First-principles data

| Compound | Space group | Case | Theory | Result |
|---|---|---|---|---|
| rhombohedral bismuth iron oxide | - | Be_Bi center, on 1 of 8 sublattice sites | DFT-PBEsol | substitutional energy -0.5 eV |
| Ti2Co2Pd | P4/mbm | (100) surface, 13.5 Å film | DFT-r2SCAN | surface energy σ 2.3 J/m^2 |